DFT results

When Al<sub>4</sub>SeS<sub>3</sub>Cl<sub>4</sub> (P3m1) is calculated with DD-RSH-CAM, the theoretical band gap is 6.04 eV.

We ran PBEsol on the (100) surface of In3Al2P3As2 (Imm2) (4.1 Å film) and found that its electron affinity is 3.84 eV.

When V<sub>3</sub>Rh<sub>2</sub>Pt(110) (P4/mmm) (3.8 Å thick film) is calculated with optB88-vdW, the work function is 4.73 eV.

We ran PBEsol on Ir<sub>2</sub>Co<sub>2</sub>PtAl<sub>5</sub> (C2/m) (remark: doubtful: it relaxed to a cell whose proportions differ from the given one's by over 8%) and found that its density of states within about 0.4 eV of the Fermi level is 0.364 states/eV per atom.